Computed values

crystal & method & remark & result \\
\hline
RuIn$_3$ (001) (P4$_2$/mnm)/CaO (100) (Fm-3m) & r²SCAN+rVV10 & - & W$_{sep}$ 0.730 J m⁻²; shortest interatomic distance across the interface 2.24 angstrom; dipole-induced potential shift at the interface 1.59 eV \\
P21/m V2O5(001) on F-43m InSb(110) & r²SCAN+rVV10 & - & W$_{sep}$ 0.726 J m⁻²; shortest interatomic distance across the interface 2.07 angstrom; dipole-induced potential shift at the interface 2.59 eV \\
Ni$_3$Si (100) (Pm-3m)/SrTiO$_3$ (100) (Pm-3m) & r²SCAN+rVV10 & this method failed a lab check: work of separation & W$_{sep}$ 2.38 J m⁻² \\
rhombohedral barium hexafluorostannate (11-20)/rhombohedral alumina (0001) & r²SCAN+rVV10 & - & W$_{sep}$ 0.833 J m⁻²; shortest interatomic distance across the interface 1.80 angstrom; dipole-induced potential shift at the interface 1.21 eV \\
AlAs (110) (F-43m)/CdCN$_2$ (11-20) (R-3m) & r²SCAN+rVV10 & - & W$_{sep}$ 1.37 J m⁻²; shortest interatomic distance across the interface 1.91 angstrom; dipole-induced potential shift at the interface 1.46 eV \\
I41/amd YSi2(001) on F-43m ZnS(110) & r²SCAN+rVV10 & this method failed a lab check: work of separation & W$_{sep}$ 0.530 J m⁻² \\
tetragonal zirconia-type HfO$_2$ (101)–RuAl (110) interface & r²SCAN+rVV10 & this method failed a lab check: a work of adhesion's change between two substrates & W$_{sep}$ 1.46 J m⁻²; adhesion energy W$_{ad}$ (capped at twice the metal's surface energy) 1.46 J m⁻²; contact angle 117 deg \\
Na$_3$AgO$_2$ (112) (Ibam)/ZnO (10-10) (P6$_3$mc) & r²SCAN+rVV10 & - & W$_{sep}$ 1.13 J m⁻²; shortest interatomic distance across the interface 1.89 angstrom; dipole-induced potential shift at the interface -1.96 eV \\
Pb (100) (Fm-3m)/V$_2$GaC (0001) (P6$_3$/mmc) & r²SCAN+rVV10 & - & W$_{sep}$ 2.66 J m⁻²; shortest interatomic distance across the interface 2.76 angstrom; work function of Pb minus that of V$_2$GaC -1.05 eV \\
rhombohedral barium hexafluorostannate (10-10)/hexagonal cadmium selenide (11-20) & r²SCAN+rVV10 & - & W$_{sep}$ 0.326 J m⁻²; shortest interatomic distance across the interface 2.45 angstrom; dipole-induced potential shift at the interface -0.218 eV \\
LiF (110)–Mo (110) interface & r²SCAN+rVV10 & this method failed a lab check: a work of adhesion's change between two substrates & W$_{sep}$ 0.710 J m⁻²; adhesion energy W$_{ad}$ (capped at twice the metal's surface energy) 0.714 J m⁻²; contact angle 142 deg \\
P4/mmm CoPt(001) on P-3m1 Rb2PtC2(10-10) & r²SCAN+rVV10 & this method failed a lab check: work of separation & W$_{sep}$ 0.624 J m⁻² \\
CuI (10-10) (P6$_3$mc)/SrSe (100) (Fm-3m), fit 2 & r²SCAN+rVV10 & - & W$_{sep}$ 0.498 J m⁻²; shortest interatomic distance across the interface 2.32 angstrom; dipole-induced potential shift at the interface 1.65 eV \\
Ga$_2$O$_3$ (100) (C2/m)/InGaP$_2$ (100) (P-4m2) [zincblende (110)] & r²SCAN+rVV10 & - & W$_{sep}$ 0.505 J m⁻²; shortest interatomic distance across the interface 2.35 angstrom; dipole-induced potential shift at the interface 0.323 eV \\
MgCN$_2$ (01-12) (R-3m)/Ba$_3$P$_{14}$ (010) (P2$_1$/c) & r²SCAN+rVV10 & - & W$_{sep}$ 0.400 J m⁻²; shortest interatomic distance across the interface 2.66 angstrom; dipole-induced potential shift at the interface -0.639 eV \\
Ni$_3$S$_2$ (10-11) (R32)/AgIn$_5$Se$_8$ (001) (P-42m) & r²SCAN+rVV10 & this method failed a lab check: work of separation & W$_{sep}$ 0.905 J m⁻² \\
Ta$_2$N (0001) (P-31m)/InSe (0001) (P6$_3$/mmc) & r²SCAN+rVV10 & this method failed a lab check: work of separation & W$_{sep}$ 2.12 J m⁻² \\
InGaP$_2$ (100) (P-4m2) [zincblende (110)]/SnO$_2$ (100) (P4$_2$/mnm) & r²SCAN+rVV10 & - & W$_{sep}$ 1.00 J m⁻²; shortest interatomic distance across the interface 1.68 angstrom; dipole-induced potential shift at the interface -0.481 eV \\
AgGaS$_2$ (101) (I-42d)/CuInS$_2$ (101) (I-42d) & r²SCAN+rVV10 & - & W$_{sep}$ 1.29 J m⁻²; shortest interatomic distance across the interface 2.30 angstrom; dipole-induced potential shift at the interface 0.177 eV \\
Rh$_2$O$_3$ (100) (Pbcn)/SnO (001) (P4/nmm) & r²SCAN+rVV10 & - & W$_{sep}$ 1.72 J m⁻²; shortest interatomic distance across the interface 2.51 angstrom; dipole-induced potential shift at the interface 1.47 eV \\
F-43m ZnS(110) on Fm-3m PoO2(110) & r²SCAN+rVV10 & - & W$_{sep}$ 1.12 J m⁻²; shortest interatomic distance across the interface 1.96 angstrom; dipole-induced potential shift at the interface 1.81 eV \\
BN (0001) (P6$_3$/mmc)/MoSe$_2$ (0001) (P6$_3$/mmc) & r²SCAN+rVV10 & - & W$_{sep}$ 0.352 J m⁻²; shortest interatomic distance across the interface 3.47 angstrom; dipole-induced potential shift at the interface -0.220 eV \\
PbS (100) (Fm-3m)/Cu$_2$CdSiTe$_4$ (001) (I-42m) & r²SCAN+rVV10 & - & W$_{sep}$ 0.546 J m⁻²; shortest interatomic distance across the interface 2.26 angstrom; dipole-induced potential shift at the interface -0.657 eV \\
CaCd$_2$P$_2$ (10-11) (P-3m1)/ScAlN$_2$ (110) (Pmc2$_1$) [wurtzite (10-10)] & r²SCAN+rVV10 & - & W$_{sep}$ 1.10 J m⁻²; shortest interatomic distance across the interface 2.22 angstrom; dipole-induced potential shift at the interface 0.763 eV \\
WC (10-10) (P-6m2)/Zr$_3$Ge (100) (P4$_2$/n) & r²SCAN+rVV10 & - & W$_{sep}$ 4.52 J m⁻²; shortest interatomic distance across the interface 2.15 angstrom; work function of WC minus that of Zr$_3$Ge 2.23 eV \\
Na (110) (Im-3m)/Zn (0001) (P6$_3$/mmc) & r²SCAN+rVV10 & - & W$_{sep}$ 0.914 J m⁻²; shortest interatomic distance across the interface 2.95 angstrom; work function of Na minus that of Zn -1.34 eV \\
MnAl (001) (P4/mmm)/CoAl$_2$O$_4$ (110) (Fd-3m), fit 2 & r²SCAN+rVV10 & this method failed a lab check: work of separation & W$_{sep}$ 1.66 J m⁻² \\
Cu$_2$MgSiS$_4$ (010) (Pmn2$_1$)/GaSb (110) (F-43m) & r²SCAN+rVV10 & - & W$_{sep}$ 0.561 J m⁻²; shortest interatomic distance across the interface 2.56 angstrom; dipole-induced potential shift at the interface 0.132 eV \\
Ag (111) (Fm-3m)/AlTi$_4$N$_3$ (0001) (P6$_3$/mmc), fit 2 & r²SCAN+rVV10 & - & W$_{sep}$ 3.38 J m⁻²; shortest interatomic distance across the interface 2.79 angstrom; work function of Ag minus that of AlTi$_4$N$_3$ -0.497 eV \\
Pm-3m Sc3InN(100) on P21/c LaVO4(001) & r²SCAN+rVV10 & this method failed a lab check: work of separation & W$_{sep}$ 2.52 J m⁻² \\
Rh (110) (Fm-3m)/ZnSiN$_2$ (010) (Pna2$_1$) & r²SCAN+rVV10 & this method failed a lab check: work of separation & W$_{sep}$ 2.57 J m⁻² \\
GdVO$_4$ (110) (I4$_1$/amd)/ZnSiN$_2$ (100) (Pna2$_1$) & r²SCAN+rVV10 & - & W$_{sep}$ 1.62 J m⁻²; shortest interatomic distance across the interface 1.60 angstrom; dipole-induced potential shift at the interface 0.146 eV \\